DFT results

Q: What does HSE06 give for Ba on Hf's site next to Ta on Hf's site in monoclinic HfO2 [P21/c] (in its lowest form at each charge) (remark: the spin is unsure; the pair may not be bound; the supercell may bias an open shell's anisotropy; it may have changed its form; not checked against measurements)?
A: The CTL (-2/-3) referenced to the valence band edge, -2% in-plane biaxial strain on (001) is 5.641 eV.